Simulation summary

With r2SCAN, we obtain for monoclinic Ga3AlO6 [Cm, monoclinic] an energy of formation of -2.39 eV/atom. Calculations on triclinic Ag3NiNbO5 [P-1, triclinic] with r2SCAN+U yield an energy of formation of -1.37 eV/atom. Calculations on triclinic Bi2WTe5 [P-1, triclinic] with r2SCAN+rVV10 yield an energy of formation of -0.17 eV/atom. With r2SCAN+D4, we obtain for monoclinic S [C2/c, monoclinic] an energy of formation of 0.05 eV/atom. When S (monoclinic, P21/c) is measured, the formation enthalpy is 0.29 kJ/mol (298 K, relative to rhombic S). With r2SCAN, we obtain for monoclinic Zn3PtO5 [C2/m, monoclinic] an energy of formation of -1.23 eV/atom. With r2SCAN, we obtain for trigonal CaZn2CoTe4 [P3m1, trigonal] an energy of formation of -0.70 eV/atom. With r2SCAN, we obtain for LaNbSn2 [Amm2] an energy of formation of -0.54 eV/atom. Calculations on trigonal Ra2Ba4Au3Sb3 [P-3m1, trigonal] with r2SCAN+rVV10 yield an energy of formation of -1.06 eV/atom. With r2SCAN, we obtain for zinc blende CoO [F-43m, cubic] an energy of formation of -1.12 eV/atom. As measured, CoO (cubic, Fm-3m) has a formation enthalpy of -237.9 kJ/mol (298.15 K). With r2SCAN, we obtain for monoclinic Sc2MoO6 [Pc, monoclinic] an energy of formation of -3.08 eV/atom. With r2SCAN, we obtain for CoSnGe [P4/nmm] an energy of formation of 0.07 eV/atom. Calculations on HfGe4Bi5 [Pm] with r2SCAN+rVV10 yield an energy of formation of -0.05 eV/atom. Calculations on orthorhombic Sn3Ge5 [Pmn21, orthorhombic] with r2SCAN yield an energy of formation of 0.05 eV/atom. With r2SCAN, we obtain for orthorhombic GaPO4 [Cmcm, orthorhombic] an energy of formation of -2.23 eV/atom. In experiments on GaPO4 (trigonal, P3121), the formation enthalpy is -1413 kJ/mol. Calculations on ScVN2 [I41/amd] with PBEsol yield an energy of formation of -1.57 eV/atom. With r2SCAN+rVV10, we obtain for monoclinic Ca2SnS4 [P2/m, monoclinic] an energy of formation of -1.49 eV/atom.